DFT results

Compound, Space group, Method, Result, measured
orthorhombic RuCaO3, "Imma, no. 74", MACE-MPA-0 (machine-learned potential), Hill-averaged shear modulus GH 45.34 GPa; E_VRH 124.5 GPa; largest normal-mode wavenumber at the simulation cell's Brillouin-zone center 591.2 1/cm, -
CdHgSTe, Pmm2, LDA, Hill-averaged shear modulus GH 14.38 GPa; E_VRH 39.62 GPa; Poisson's ratio from the Hill-averaged bulk and shear moduli 0.377; longitudinal acoustic velocity (polycrystalline average) 3.280 km s⁻¹; S-wave velocity of the polycrystalline material 1.455 km s⁻¹; Debye temperature from elastic constants 159.3 K, -
cubic ordered HgSe0.25S0.75, "P-43m, no. 215", PET-OMat-S (machine-learned potential), Hill-averaged shear modulus GH 17.46 GPa; E_VRH 46.68 GPa; second-order elastic constant C11 60.36 GPa; second-order elastic constant C12 41.11 GPa; second-order elastic constant C44 26.01 GPa; Poisson's ratio from the Hill-averaged bulk and shear moduli 0.336, -
zinc-blende CdSe, -, PBEsol, Hill-averaged shear modulus GH 15.45 GPa; E_VRH 42.20 GPa; second-order elastic constant C11 64.01 GPa; second-order elastic constant C12 46.48 GPa; second-order elastic constant C44 22.57 GPa, "CdSe (F-43m): Young's modulus = 53 GPa (film, on GaSb (211)B substrate, nanoindentation); CdSe (P63mc): shear modulus = 15.3 GPa"